Computed values

Q: What does DFT (PBEsol) give for Hf₃NbN₄ (space group I4/mmm, #139)?
A: The E_f is -1.71 eV per atom.

Task: estimate the DFT (PBEsol) result for the (001) facet of Be₂Ga₂Al₄O₁₁ (space group C2/c, #15).
Answer: surface energy γ 1.30 J/m²

Task: estimate the r2SCAN meta-GGA result for KCo2S2 (space group I4/mmm).
Answer: atomic volume 18.4 A^3/atom

Q: What does r²SCAN+rVV10 give for SrGaSbO (space group R3m, #160)?
A: The G-modulus is 34 GPa and the Young's modulus is 85 GPa.

Q: What does r2SCAN meta-GGA give for ZnO₂ (space group Pnnm, #58)?
A: The atomic volume is 9.8 A^3/atom.

Task: estimate the r2SCAN meta-GGA result for Nb8Co2Al9 (space group P-6m2).
Answer: atomic volume 15.5 A^3/atom

Task: estimate the r²SCAN+rVV10 result for La₂₃EuCu₂₃ZnBi₃₂ (space group P1, #1) (remark: the magnetic order is undecided).
Answer: magnetic moment 0.09 μB/atom

Q: What does RPBE give for the (110) facet of D03 Fe₃Co (slab: large)?
A: The RPBE-calculated nitrogen adsorption energy ΔE_N* is -0.72 eV.

Q: What does r2SCAN meta-GGA give for Pt3AuSb8 (space group R-3)?
A: The calculated band-gap energy is 0.00 eV.

Q: What does r²SCAN+rVV10 give for the (102) surface of Sb2TeSe3 (space group P21/m)?
A: The surface energy γ is 0.27 J/m².

Task: estimate the r²SCAN+rVV10 result for Be₃WN₄ (space group P-43m, #215).
Answer: G-modulus 119 GPa and Young's modulus 298 GPa

Task: estimate the r²SCAN+rVV10 result for CsTi28B32O8N8 (space group P3m1).
Answer: atomic volume 10.1 A^3/atom

Task: estimate the r2SCAN meta-GGA result for NiPt (space group P6₃/mmc, #194).
Answer: atomic volume 13.3 A^3/atom

Task: estimate the r2SCAN meta-GGA result for CuBe2P2N5 (space group C2221).
Answer: calculated band-gap energy 2.25 eV

Q: What does r²SCAN+U+rVV10 give for Co₁₆MoO₆(TeO₄)(TeO₆)₃(TeO₃)₃ (space group P1, #1)?
A: The compression modulus is 64 GPa.

Q: What does r2SCAN meta-GGA give for La2Pt (space group Pnma)?
A: The density is 7.62 g cm⁻³, the decomposition energy ΔE_d (compound minus competing phases) is 83 meV per atom, the crystal binding energy relative to isolated atoms is 5.35 eV per atom and the N(E_F) is 1.04 per eV per atom.

Task: estimate the r2SCAN meta-GGA result for ScWC2 (space group Fd-3m).
Answer: magnetic moment 0.00 μB/atom

Q: What does r2SCAN meta-GGA give for BaFeRh₃As₃ (space group Cmme, #67)?
A: The max. atomic moment is 2.66 Bohr magnetons, the volume magnetization μ_0M is 0.00 T, the absolute value of the spin polarization at E_F is 0.00 % and the energetic preference for ferromagnetism over the lowest-lying alternative ordering is -64 meV per magnetic atom.

Task: estimate the r²SCAN+U result for Ni21OsO22 (space group P-1).
Answer: magnetic moment 0.05 μB/atom

Q: What does r2SCAN meta-GGA give for the (100) facet of Lu₃Mg₂GaGe₂O₁₂ (space group I4₁/a, #88)?
A: The surface energy γ is 2.12 J/m².

Task: estimate the HSE06 hybrid DFT result for K₈Na₃GaAl₄F₂₄ (space group Pm-3m, #221).
Answer: calculated band-gap energy 5.42 eV

Q: What does r²SCAN+rVV10 give for the (11-26) facet of CaYSi₂Te₆ (space group P312, #149)?
A: The surface energy γ is 0.26 J/m².

Q: What does HSE06 hybrid DFT give for Mg₄Al₆O₁₃ (space group I-43m, #217)?
A: The calculated band-gap energy is 5.60 eV.

Task: estimate the r2SCAN meta-GGA result for K₂AuAs (space group Cmcm, #63).
Answer: density 4.93 g cm⁻³, decomposition energy ΔE_d (compound minus competing phases) -56 meV per atom and crystal binding energy relative to isolated atoms 2.63 eV per atom

Task: estimate the a learned potential (on structures that it relaxed and DFT didn't) result for Ca₃Al₂Ge₃O₁₂ garnet (ion: H, by: interstitial, directions: 3).
Answer: 3D migration barrier of interstitial H (machine-learning potential) 0.60 eV

Task: estimate the r2SCAN meta-GGA result for Ni7ZnP2 (space group I4/mmm).
Answer: G-modulus 83 GPa and Young's modulus 218 GPa

Q: What does r2SCAN meta-GGA give for LaCeO₂ (space group C2/m, #12)?
A: The E_f is -2.97 eV per atom.

Q: What does r2SCAN meta-GGA give for Mg₂FeTi₃N₆ (space group Pmma, #51)?
A: The density is 4.08 g cm⁻³, the crystal binding energy relative to isolated atoms is 5.58 eV per atom and the N(E_F) is 0.098 per eV per atom.

Q: What does r2SCAN meta-GGA give for Pa₃N₄Te (space group R-3m, #166)?
A: The max. atomic moment is 0.24 Bohr magnetons, the volume magnetization μ_0M is 0.00 T and the energetic preference for ferromagnetism over the lowest-lying alternative ordering is -2 meV per magnetic atom.

Q: What does r2SCAN meta-GGA give for TlRhO₃ (space group Pnma, #62)?
A: The density is 10.10 g cm⁻³, the decomposition energy ΔE_d (compound minus competing phases) is 58 meV per atom and the crystal binding energy relative to isolated atoms is 4.03 eV per atom.

Task: estimate the r2SCAN meta-GGA result for Ba₂Ta₇O₉S (space group P4/nmm, #129).
Answer: compression modulus 160 GPa

Task: estimate the r2SCAN meta-GGA result for the (001) facet of Sb₂O(SO₄)(TeO₃) (space group P-1, #2).
Answer: ionization potential (IP) 7.80 eV